{"formula": "C7H13Cl2N3O2", "sg": "P21", "xc": "r2SCAN+rVV10", "N 2p electron count per atom (filled states)": 3.7, "occupied N 2p band center relative to the valence band maximum [eV]": -6.56, "Cl 3p electron count per atom (filled states)": 5.7, "occupied Cl 3p band center relative to the valence band maximum [eV]": -0.52}
{"formula": "Y3La4SrTe8", "sg": "R-3m", "xc": "r2SCAN+rVV10", "Te 5p electron count per atom (filled states)": 4.5, "Te 5p-band center vs. E_F (occupied states) [eV]": -4.22}
{"formula": "C19H15FeNO3", "sg": "P-1", "xc": "r2SCAN+rVV10", "N 2p electron count per atom (filled states)": 1.8, "occupied N 2p band center relative to the valence band maximum [eV]": -8.92, "H 1s electron count per atom (filled states)": 0.7, "occupied H 1s band center relative to the valence band maximum [eV]": -6.71, "Fe 3d electron count per atom (filled states)": 6.7, "occupied Fe 3d band center relative to the valence band maximum [eV]": -0.58}
{"formula": "TiZr5N6", "sg": "C2/m", "xc": "r2SCAN", "Zr 4d electron count per atom (filled states)": 2.4, "Zr 4d-band center vs. E_F (occupied states) [eV]": -4.38, "Ti 3d electron count per atom (filled states)": 2.5, "Ti 3d-band center vs. E_F (occupied states) [eV]": -3.35, "N 2p electron count per atom (filled states)": 4.2, "N 2p-band center vs. E_F (occupied states) [eV]": -5.32}
{"formula": "PtZn5", "sg": "C2/m", "xc": "r2SCAN", "Pt 5d electron count per atom (filled states)": 9.4, "Pt 5d-band center vs. E_F (occupied states) [eV]": -3.80, "Zn 3d electron count per atom (filled states)": 10, "Zn 3d-band center vs. E_F (occupied states) [eV]": -7.93}
{"formula": "BiAgPt", "sg": "F-43m", "xc": "r2SCAN", "Pt 5d electron count per atom (filled states)": 9.2, "Pt 5d-band center vs. E_F (occupied states) [eV]": -3.03, "Ag 4d electron count per atom (filled states)": 9.8, "Ag 4d-band center vs. E_F (occupied states) [eV]": -4.41, "Bi 6s electron count per atom (filled states)": 1.9, "Bi 6s-band center vs. E_F (occupied states) [eV]": -11.06}
{"formula": "Ga5AuSc", "sg": "P4/mmm", "xc": "r2SCAN", "Sc 3d electron count per atom (filled states)": 2.1, "Sc 3d-band center vs. E_F (occupied states) [eV]": -2.61, "Au 5d electron count per atom (filled states)": 9.4, "Au 5d-band center vs. E_F (occupied states) [eV]": -6.31, "Ga 4s electron count per atom (filled states)": 1.2, "Ga 4s-band center vs. E_F (occupied states) [eV]": -6.61}
{"formula": "vanadium(II) phosphate", "sg": "P2_1/c", "xc": "r2SCAN+U", "V 3d electron count per atom (filled states)": 3.4, "occupied V 3d band center relative to the valence band maximum [eV]": -1.13, "P 3p electron count per atom (filled states)": 1.0, "occupied P 3p band center relative to the valence band maximum [eV]": -8.24, "O 2p electron count per atom (filled states)": 5.1, "occupied O 2p band center relative to the valence band maximum [eV]": -5.98}